Calculated properties

Crystal & Space group & Case & Method & Remark & Pairwise interaction energy ΔE_int (positive = repulsive) [eV] \\
\hline
IrPt5Pd4Si5 & C2, #5 & near pair & r2SCAN & doubtful: the cells may differ in a second way, such as a distortion that only some of them made, so their differences needn't come from the stated change & -0.071 \\
Cd6Hg12Zn3Te19I2 & Cm, #8 & near pair & PET-MAD-S 1.6+D3(BJ) (machine-learned potential) & doubtful: the cells may differ in a second way, such as a distortion that only some of them made, so their differences needn't come from the stated change & 0.568 \\